Q: What does Stillinger-Weber (force field) give for CdZnTe2 [R3m]?
A: The average volume per atom is 31.0 Å3/atom.

Task: estimate the PBE result for MoHfC2 [P-3m1].
Answer: N(E) within ~0.2 eV of E_F 0.393 states/eV per atom and average Fermi velocity 3.326 10⁵ m/s

Q: What does MACE-MPA-0 (machine-learned potential) give for RbTe2O6 [Fd-3m]?
A: The lowest zone-center optical phonon frequency (negative if imaginary) is 38.76 1/cm.

Q: What does TPSS give for LaYO3 [P3m1] (+2.4% biaxial strain in the (0001) plane, other dimensions held) (remark: doubtful)?
A: The directional harmonic mean hole mass ⟨1/m_h*⟩⁻¹ is 1.240 mₑ.

Q: What does LDA give for Sc2InN3 [I4/mmm]?
A: The E_f is -1.57 eV per atom.

Q: What does PBE+D3(BJ) give for Se3Cl2 [P21/c] (-1.2% uniaxial strain along [100])?
A: The strain energy E_s is 0.299 meV atom⁻¹ and the axial stress under uniaxial loading (tensile positive) is -0.278 GPa.

Task: estimate the LDA (VWN) result for CuZr [Pm-3m] (+3% biaxial strain in the (111) plane, other dimensions held).
Answer: computed VBM–CBM gap 0.00 eV

Task: estimate the PET-OMAD-S (machine-learned potential) result for Ge3Si5C4 [Pm] (-0.8% biaxial strain in the (100) plane).
Answer: average volume per atom 13.3 Å3/atom

Q: What does LDA give for a sheet of Ge2SeTe (+2% uniaxial strain in its plane, at right angles to a shortest lattice vector)?
A: The computed E_g (direct) is 0.753 eV.

Task: estimate the PBE result for NbCoPb [F-43m] (+4.5% biaxial strain in the (110) plane, other dimensions held).
Answer: strain energy E_s 64.40 meV atom⁻¹ and ⟨σ_∥⟩ (tension positive) 10.74 GPa

Task: estimate the SevenNet-0 (machine-learned potential) result for Ge2SSe [R-3m] (remark: without LO-TO splitting).
Answer: maximum zone-center phonon frequency (no LO-TO splitting) 164 1/cm

Task: estimate the vdW-DF-cx result for Cd3HgZn2Se6 [P3m1] (-0.75% biaxial strain in the (0001) plane) (remark: doubtful: the gap is so narrow that the bands may be crossed or inverted).
Answer: computed VBM–CBM gap 0.07 eV

Q: What does SevenNet-l3i5 (machine-learned potential) give for t-ZrO2 (-1.5% biaxial strain in the (001) plane)?
A: The strain energy E_s is 8.579 meV atom⁻¹ and the ⟨σ_∥⟩ (tension positive) is -7.823 GPa.

Task: estimate the r2SCAN result for HfWTi2O8 [C222] (remark: doubtful: it includes the strain energy of another functional's geometry).
Answer: E_f -3.07 eV per atom

Q: What does WC give for half-Heusler LiZnP (remark: doubtful: the result may have an error that comes from the set-up or the analysis)?
A: The electron effective mass is 0.31 mₑ.

Q: What does LDA give for Li2Cd2NP [R3m]?
A: The N(E) within ~0.2 eV of E_F is 0.061 states/eV per atom.

Task: estimate the HSE06 result for SnPtS2Se2 [P2/m].
Answer: computed VBM–CBM gap 0.82 eV

Task: estimate the SevenNet-0 (machine-learned potential) result for ZrNbMn [Imma] (+1.6% uniaxial strain along [001]) (remark: doubtful: it relaxed to a cell whose proportions differ from the given one's by over 8%).
Answer: average volume per atom 17.3 Å3/atom

Q: What does PBE give for zinc-blende AgBr?
A: The directional harmonic mean hole mass ⟨1/m_h*⟩⁻¹ is 0.581 mₑ.
Experimentally, AgBr (Fm-3m) has a hole mass of 1.71 m_e (single crystal, polaron mass; one of two values from band anisotropy, cyclotron resonance).

Q: What does PBE give for Zn2NBr [Pnma] (-2.4% biaxial strain in the (100) plane)?
A: The strain energy E_s is 6.631 meV atom⁻¹ and the ⟨σ_∥⟩ (tension positive) is -2.415 GPa.

Task: estimate the PBE+D3(BJ) result for CdHgCl4 [P-4m2].
Answer: electron effective mass 0.30 mₑ

Task: estimate the r2SCAN+rVV10 result for SnReSeTe3 [P3m1] (remark: doubtful: it includes the strain energy of another functional's geometry).
Answer: E_f 0.07 eV per atom

Task: estimate the PBE+D3(BJ) result for TiSnS4 [P3m1] (-2% biaxial strain in the (0001) plane).
Answer: lattice parameter along the a axis 3.459 Å, cell parameter along the c axis 11.61 Å, D_calc 4.071 g cm⁻³, average nearest-neighbor distance 2.479 Å, min. Sn–1NN distance 2.527 Å and d_max from Sn to its first coordination shell 2.529 Å

Q: What does PBE+D3(BJ) give for PtTe2 [P-3m1]?
A: The bulk elastic modulus is 72 GPa.